First-principles data

GGA-PBEsol run on Sb in Ag at 405 °C and −0.5 GPa (remark: positive pressure is hydrostatic tension) finished: solute–vacancy binding energy = 0.225 eV, energy barrier for exchange = 0.515 eV, attempt frequency = 2.10 THz
Our DFT code (LDA) run on iridium containing trace bismuth at 700 °C under an applied −0.3 GPa (remark: positive pressure is hydrostatic tension) finished: solute–vacancy binding energy = 0.802 eV, Ω_rel of the solute = 7.91 Å3, attempt frequency = 2.07 THz, log10 impurity diffusivity [cm^2/s] = -18.99
VASP (PBE) run on copper containing trace thallium at 430 °C under an applied −0.7 GPa (remark: positive pressure is hydrostatic tension) finished: solute–vacancy binding energy = 0.397 eV, energy barrier for exchange = 0.160 eV, Arrhenius activation energy of the solute diffusivity = 1.49 eV, log10 impurity diffusivity [cm^2/s] = -12.76
VASP (PBE) run on copper containing trace gold at 600 °C under an applied −0.8 GPa (remark: positive pressure is hydrostatic tension) finished: solute–vacancy binding energy = 0.147 eV, energy barrier for exchange = 0.744 eV, Ω_rel of the solute = 7.40 Å3, log10 impurity diffusivity [cm^2/s] = -12.76